Computed values

We ran rev-vdW-DF2 on solid Mo(C4H7)(C5H5)(CO)2 (C4H7 has SMILES C=C([CH2-])C) (hypothetical molecular crystal isostructural with its chromium counterpart, space group P21/c, 4 formula units per primitive cell) (remark: this method missed its lab check on differences between like compounds; this functional's sublimation energies depend on the pseudopotentials) and found that its electronic sublimation energy (no vibrational corrections) is 101.3 kJ mol⁻¹, its enthalpy of sublimation at 298 K, estimated as the static sublimation energy minus 2RT is 96.3 kJ mol⁻¹, its ΔE (crystal → unrelaxed gas-phase molecules) is 104.2 kJ mol⁻¹ and its energy of the gas-phase optimised molecule relative to the isolated molecule in its crystal conformation is -2.9 kJ mol⁻¹.

We ran hybrid DFT (HSE06) on interstitial O near the interface of orthorhombic HfO2(100) on amorphous SiO2 (6.2 Å into the amorphous SiO2 from interface 2, bonded to 2 Si at charge 0, bonded to 2 Si at charge -2) (remark: one site in one model; the defect moves or rebonds away from this site; its depth differs with its charge; this method missed its lab check) and found that its effective U for charge state -1 is -0.66 eV.